Calculated properties

compound & space group & system & method & remark & substitution energy E$_{sub}$ [eV] \\
\hline
cubic NaPt$_{3}$O$_{4}$ & Pm$\bar{3}$n & Mn substitutional on Pt (MnPt), 1-in-12 replacement & HSE & doubtful: it includes the strain energy of another functional's geometry & -2.71 \\
hexagonal Y$_{4}$As$_{3}$Te & P6$_{3}$/mmc & I substitutional on Te (ITe), 1-in-6 replacement & DFT-LDA & doubtful: it includes the strain energy of another functional's geometry & 0.38 \\
tetragonal Zr$_{5}$Te$_{4}$ & I4/m & Na substitutional on Zr (NaZr) (12-fold site), 1-in-15 replacement & GGA-PBEsol & - & 1.95 \\
cubic Cr$_{23}$C$_{6}$ & Fm$\bar{3}$m & vanadium substitutional on Cr (12-fold site), 1-in-23 replacement & HSE & - & -1.67 \\
ordered In$_{0.5}$Ga$_{0.5}$Te & - & Ni substitutional on In (NiIn) in a sheet, 1-in-9 replacement & r²SCAN & doubtful & 1.84 \\
tetragonal Zr$_{3}$Pd$_{2}$Zn & P4mm & Au substitutional on Pd (AuPd) (13-fold site), 1-in-8 replacement & r2SCAN+SOC & doubtful: it includes the strain energy of another functional's geometry & 0.19 \\
monoclinic LaCO & C2/m & P substitutional on C (PC), 1-in-8 replacement & DFT-LDA & doubtful: it includes the strain energy of another functional's geometry & 1.00 \\
tetragonal SrNiSi$_{3}$ & I4mm & Ge substitutional on Si (GeSi) (5-fold site), 1-in-27 replacement & r²SCAN & - & -0.01 \\
alpha-cristobalite SiO$_{2}$ & - & Pb substitutional on Si (PbSi), 1-in-8 replacement & HSE & - & 7.84 \\
monoclinic Ge$_{6}$Si$_{5}$C$_{3}$ & Cm & P substitutional on C (PC) (next to 4 Ge), 1-in-6 replacement & DFT-LDA & doubtful: it includes the strain energy of another functional's geometry & -1.41 \\
orthorhombic ordered BaMg$_{2}$In$_{1.5}$Ga$_{0.5}$ & C222 & Au substitutional on In (AuIn) (4-fold site), 1-in-9 replacement & HSE & - & -0.72 \\
AgSbO3 & C2/m & Bi substituting for Sb, 1 in 6 & HSE & - & 2.65 \\
trigonal TaNbN & P$\bar{3}$m1 & Zr substitutional on Nb (ZrNb), 1-in-8 replacement & r2SCAN+SOC & - & -0.66 \\
Mn5Si3-type Y$_{5}$Si$_{3}$ & - & Ir substitutional on Si (IrSi), 1-in-12 replacement & r²SCAN & - & 0.43 \\
rock-salt ScSe & - & Lu substitutional on Sc (LuSc), 1-in-16 replacement & rev-vdW-DF2 & doubtful: it includes the strain energy of another functional's geometry & 0.20 \\
trigonal HfNiCuIn & P$\bar{3}$m1 & Sc substitutional on Hf (ScHf), 1-in-8 replacement & GGA-PBEsol & - & -0.28 \\
cubic Cu$_{6}$ZnO$_{8}$ & Fm$\bar{3}$m & Mn substitutional on Zn (MnZn), 1-in-4 replacement & GGA-PBEsol & doubtful & -1.06 \\
hexagonal Ti$_{5}$Sn$_{3}$ & P6$_{3}$/mcm & Sc substitutional on Ti (ScTi) (15-fold site), 1-in-20 replacement & PET-OMat-S (machine-learned potential) & - & -0.53 \\
Sr3Al3Ge2SbO14 & P321 & Sc substituting for Sr, 1 in 6 & r²SCAN & - & 1.84 \\
orthorhombic CaTi$_{2}$O$_{4}$ & Cmcm & Ga substitutional on Ti (GaTi), 1-in-12 replacement & AM05 & doubtful: it includes the strain energy of another functional's geometry & 3.18 \\
B20 RuSi & - & Ca substitutional on Ru (CaRu), 1-in-16 replacement & PET-OMAD-S (machine-learned potential) & - & 1.99 \\
trigonal IrGe$_{4}$ & P3$_{1}$21 & Ca substitutional on Ir (CaIr), 1-in-6 replacement & HSE & - & 3.08 \\
tetragonal NbCoAl$_{5}$ & P4/mmm & Ir substitutional on Co (IrCo), 1-in-4 replacement & r²SCAN & - & -1.15 \\
monoclinic In$_{3}$Ga$_{3}$S$_{2}$Te$_{4}$ & Cm & Zn substitutional on Ga (ZnGa) (site 2 of 3), 1-in-9 replacement & rev-vdW-DF2 & doubtful: it includes the strain energy of another functional's geometry & 0.61 \\